Simulation summary

* fergusonite HoTaO4 (space group C2/c, No. 15): r²SCAN K/G 2.14, longitudinal elastic wave velocity (vl) 5.44 km s⁻¹, speed of sound (transverse waves) 2.92 km s⁻¹, vm 3.26 km s⁻¹, TD 423 K, minimum lattice thermal conductivity κ_min 1.2 W/m·K
* LaRhS3 (space group Pnma, No. 62): r²SCAN K/G 2.15, longitudinal elastic wave velocity (vl) 5.30 km s⁻¹, speed of sound (transverse waves) 2.84 km s⁻¹, vm 3.17 km s⁻¹, TD 351 K, minimum lattice thermal conductivity κ_min 0.84 W/m·K
* BaZnOSe (space group P3m1): r²SCAN K/G 2.52, longitudinal elastic wave velocity (vl) 4.01 km s⁻¹, speed of sound (transverse waves) 2.04 km s⁻¹, vm 2.29 km s⁻¹, TD 240 K, minimum lattice thermal conductivity κ_min 0.56 W/m·K
* Y3RhPt2Sn3 (space group P-62m): r²SCAN (remark: metallic, and in good metals electrons carry most of the heat) K/G 2.66, longitudinal elastic wave velocity (vl) 4.28 km s⁻¹, speed of sound (transverse waves) 2.14 km s⁻¹, vm 2.41 km s⁻¹, TD 258 K, minimum lattice thermal conductivity κ_min 0.62 W/m·K
* LaCo2Ni (space group R3m): r²SCAN (remark: metallic, and in good metals electrons carry most of the heat) K/G 4.60, longitudinal elastic wave velocity (vl) 3.88 km s⁻¹, speed of sound (transverse waves) 1.59 km s⁻¹, vm 1.80 km s⁻¹, TD 206 K, minimum lattice thermal conductivity κ_min 0.58 W/m·K
* Ti3Nb3Sn2 (space group R32, No. 155): r²SCAN (remark: metallic, and in good metals electrons carry most of the heat) K/G 3.79, longitudinal elastic wave velocity (vl) 5.08 km s⁻¹, speed of sound (transverse waves) 2.24 km s⁻¹, vm 2.53 km s⁻¹, TD 286 K, minimum lattice thermal conductivity κ_min 0.77 W/m·K
* K3SbSe3 (space group P213, No. 198): r2SCAN+rVV10 K/G 1.74, longitudinal elastic wave velocity (vl) 2.93 km s⁻¹, speed of sound (transverse waves) 1.67 km s⁻¹, vm 1.86 km s⁻¹, TD 173 K, minimum lattice thermal conductivity κ_min 0.34 W/m·K
* InTiVF6 (space group C2/c, No. 15): r2SCAN+U K/G 3.61, longitudinal elastic wave velocity (vl) 3.71 km s⁻¹, speed of sound (transverse waves) 1.67 km s⁻¹, vm 1.88 km s⁻¹, TD 218 K, minimum lattice thermal conductivity κ_min 0.59 W/m·K